Simulation summary

compound & space group & system & experimental value & theory & result \\
\hline
beryllium scandium fluoride (Be2ScF7) & #12 & - & - & r2SCAN & atomic volume 17 Å3/atom \\
potassium cobalt oxide (KCoO2) & #122 & - & KCoO2 (tetragonal, P4/nmm): density 3.65 g/cm³ (powder, directly measured, not X-ray density) & r²SCAN+rVV10 & calculated density 3.78 g/cm^3; ΔE vs. competing phases 33 meV atom⁻¹; cohesion energy 4.39 eV atom⁻¹ \\
cesium cadmium aluminum selenide (CsCdAlSe3) & #20 & - & - & HSE06 & theoretical VBM–CBM gap 3.1 eV \\
lanthanum iron hydride (LaFeH5) & #71 & - & - & PBE & atomic volume 9 Å3/atom \\
sodium zinc aluminum nitride (NaZnAlN2) & #156 & - & - & r²SCANh & theoretical VBM–CBM gap 1.8 eV \\
B1 C2 Li1 N4 & #122 & - & - & TASK & theoretical difference between the minimum direct gap and the fundamental gap with the TASK functional 0.14 eV \\
β-TiCl3 & #193 & double counting: following, kelvin: 600 & - & PBEsol+DMFT at 600 K, paramagnetic & gap in the paramagnetic DMFT spectral function 0.0 eV; DMFT mass enhancement 1.4; DMFT Sommerfeld coefficient per mole of formula units 13.2 mJ/(mol K²); largest persistent on-site moment along one axis in the paramagnetic DMFT solution 0.4 Bohr magnetons; largest unscreened (instantaneous) local moment along one axis within DMFT 1.37 Bohr magnetons \\
cesium iron tungsten oxide (CsFeW2O8) & #164 & - & - & r²SCAN+U & highest magnetic moment on any atom 4.08 Bohr magnetons; magnetization 0.00 T; energy by which FM order is favored over the best competing order -1 meV per magnetic atom \\